Computed values

Task: estimate the DFT (PBEsol) result for Si3CGe2 in No. 8.
Answer: min. Ge–1NN distance 2.269 Å and longest center-to-vertex distance in the Ge coordination polyhedron 2.488 Å